{"compound": "monoclinic hafnium oxide", "space_group": "P21/c, no. 14", "system": "Hf-site Si neighboring Hf-site Si, charge 0, C1 symmetry", "method": "PBEsol at r2SCAN's lattice", "mean distance from Si to 3 O neighbours (for the defect's Si with the shorter distance to its nearest O) [Å]": 1.676, "mean distance from Si to 3 O neighbours (for the defect's Si with the longer distance to its nearest O) [Å]": 1.765}
{"compound": "monoclinic zirconia", "space_group": "P21/c, no. 14", "system": "Zr-site Si neighboring O-site F, charge -1, at a 4-fold site of O, C1 symmetry", "method": "HSE06 at r2SCAN's lattice", "mean distance from Si to 3 O neighbours (for the defect's Si) [Å]": 1.769, "mean distance from F to 2 Zr neighbours (for the defect's F) [Å]": 2.191}